## CuAlCl4 in P-42c, -0.5% uniaxial strain along [001]
GGA-PBEsol results
energy relative to the unstrained structure: 0.019 meV/atom
uniaxial stress σ (positive in tension): -0.070 GPa

## barium iron tantalum oxide (Ba2FeTaO6) in P4/mmm
PET-OMat-S (machine-learned potential) results
remark: not the ground state
frequency of the lowest Γ-point optical mode (negative values denote imaginary frequencies): 59.56 1/cm

## PbSnSSe in Amm2, -3% strain along [100], no Poisson relaxation
r2SCAN+rVV10 results
theoretical energy band gap: 0.56 eV

## tin oxide (SnO), 2D form, εxx = +3%, other strain components zero, x ∥ shortest lattice vector
LDA (VWN) results
theoretical energy band gap: 2.82 eV

## NaLa2FeO6 in R-3, -1% biaxial strain in the (11-20) plane
LAK results
magnetic moment: 0.30 μ_B/atom

## ordered Sr0.5Ca0.5TiO3 in Cmmm, +1% (001) biaxial strain
HSE03 results
theoretical energy band gap: 3.09 eV

## barium hafnium titanium oxide (BaHfTi2O7) in Imma, 4 GPa
r2SCAN+rVV10 results
remark: doubtful: the result may have an error that comes from the set-up or the analysis
CBM effective mass: 0.93 mₑ

## strontium iron copper oxide (Sr2FeCuO6) in Fm-3m, uniaxial strain ∥ [111]: +1.2%
GGA-PBEsol results
unit cell dimension a: 7.626 Å
density ρ: 5.851 g/cm3
mean distance to the closest neighbouring atom: 2.033 Å
shortest bond length from Sr to its first coordination sphere: 2.683 Å
maximum first-shell bond length around strontium: 2.716 Å

## HInO2 in Pmn21, -1.2% biaxial strain in the (001) plane
GGA-PBEsol results
remark: doubtful
reciprocal of the direction-averaged inverse hole effective mass: 1.803 mₑ

## hafnium tungsten oxide (HfWO4) in P4/mmm, uniaxial strain ∥ [001]: +0.75%
GGA-PBEsol results
DOS near EF (about ±0.2 eV): 0.732 states/eV per atom
energy relative to the unstrained structure: 0.892 meV/atom
uniaxial stress σ (positive in tension): 3.715 GPa

## bismuth nickel aluminum oxide (Bi2Ni2Al2O9) in Pbam
PBE+U results
unit cell dimension a: 7.772 Å
cell parameter along the b axis: 8.488 Å
unit-cell edge length c: 5.792 Å

## BaLiTeF in P4/nmm
PET-MAD-S 1.6 (machine-learned potential) results
cell volume per atom: 24.7 Å^3/atom

## lanthanum yttrium nitride (LaY4N5) in R-3m, (0001)-plane biaxial strain: +2%, cell clamped out of plane
GGA-PBE results
remark: without LO-TO splitting
highest Γ-point phonon frequency: 504 1/cm

## Sn2SSe, sheet, +2.4% uniaxial strain along a shortest lattice vector
PET-OMAD-S (machine-learned potential) results
frequency of the lowest Γ-point optical mode (negative values denote imaginary frequencies): -74.49 1/cm

## yttrium scandium aluminum nitride (YSc4AlN6) in P4mm, -1% (001) biaxial strain
GGA-PBEsol results
cell volume per atom: 11.3 Å^3/atom

## Al4PAs2Sb in Pmm2, +3% biaxial strain in the (001) plane
r²SCAN results
CBM effective mass: 0.32 mₑ